DFT results

* Sr5Cr2N6 (space group C2/c): r2SCAN electron density of states mass 0.95 m_e, effective density of conduction states at 300 K 2.3e+19 per cm³, distance to the next conduction band of its spin 0.29 eV, hole mass 3.6 m_e, hole density of states mass 4.2 m_e, effective density of valence states at 300 K 2.2e+20 per cm³
* CsSbBrF3 (space group P-1): r2SCAN electron density of states mass 1.4 m_e, effective density of conduction states at 300 K 4e+19 per cm³, distance to the next conduction band 0.59 eV, hole mass 6.4 m_e, hole density of states mass 10 m_e, effective density of valence states at 300 K 8.2e+20 per cm³
* C24H20CuN14O6 (space group P-1): r2SCAN+rVV10 electron density of states mass 14 m_e, effective density of conduction states at 300 K 1.3e+21 per cm³, distance to the next conduction band of its spin 0.73 eV, distance to the conduction bottom of the other spin 0.70 eV, hole density of states mass 11 m_e, effective density of valence states at 300 K 8.9e+20 per cm³
* C13H10O3S4 (space group P-1): r2SCAN+rVV10 electron density of states mass 9.5 m_e, effective density of conduction states at 300 K 7.3e+20 per cm³, distance to the next conduction band 0.12 eV, hole mass 4.7 m_e, hole density of states mass 3.7 m_e, effective density of valence states at 300 K 1.8e+20 per cm³